Calculated properties

compound & symmetry & case & theory & avg. surface energy γ_s [J/m^2] & mean tensile surface stress averaged over in-plane directions [N/m] \\
\hline
La3AlC & Pm-3m & (111) surface, ending in C over La3Al and, on the other side, ending in La3Al over C & DFT (r2SCAN) & 0.83 & 1.3 \\
TbZn3 & Pnma & (100) surface, ending in half a plane of Zn over Zn and Zn and, on the other side, ending in half a plane of Zn over TbZn & DFT (r2SCAN) & 1.35 & 0.6 \\